First-principles data

With PBEsol, we obtain for Hg2GePbBi4 (I-4, no. 82) a volume of 36.8 Å³/atom.

With BLYP+D3(BJ), we obtain for ordered Mg0.4Hg0.4Zn0.2S (Cm, no. 8) a mean electron effective mass of 0.17 m_e.